First-principles data

Formula & Symmetry & System & Theory & Remark & Result \\
\hline
Ag2HgSnS4 & Pmn21 & electrons & HSE06+SOC & - & thermopower S with 1e+18 carriers/cm³ at room temperature -245 μV K⁻¹; thermopower S with 1e+19 carriers/cm³ at room temperature -89 μV K⁻¹; thermopower S with 1e+20 carriers/cm³ at room temperature -25 μV K⁻¹ \\
Ba₂Ca₂P₂Se & I4/mmm, No. 139 & electrons in the conduction band & HSE06+SOC & - & thermopower S with 1e+18 carriers/cm³ at room temperature -390 μV K⁻¹; thermopower S with 1e+19 carriers/cm³ at room temperature -202 μV K⁻¹; thermopower S with 1e+20 carriers/cm³ at room temperature -69 μV K⁻¹ \\
BaCu2Se2 & I4/mmm & electrons & HSE06+SOC & - & thermopower S with 1e+18 carriers/cm³ at room temperature -441 μV K⁻¹; thermopower S with 1e+19 carriers/cm³ at room temperature -250 μV K⁻¹; thermopower S with 1e+20 carriers/cm³ at room temperature -97 μV K⁻¹; thermopower S with 1e+21 carriers/cm³ at room temperature -22 μV K⁻¹ \\
Ta₂NiRuSn₂ & I4̄2d, No. 122 & electrons in the conduction band & r2SCAN+SOC & The undoped crystal's own electrons and holes change the coefficient by 10 μV/K or more up to 10¹⁹ per cm³ at 600 K and up to 10¹⁹ at 900 K, and the second set's often at heavier doping and lower temperature too. Those values hang on the gap, and on giving electrons and holes the same relaxation time. HSE06 gives these bands a gap of 0.64 eV & thermopower S with 1e+18 carriers/cm³ at room temperature -512 μV K⁻¹; thermopower S with 1e+19 carriers/cm³ at room temperature -317 μV K⁻¹; thermopower S with 1e+20 carriers/cm³ at room temperature -140 μV K⁻¹; thermopower S with 1e+21 carriers/cm³ at room temperature -40 μV K⁻¹ \\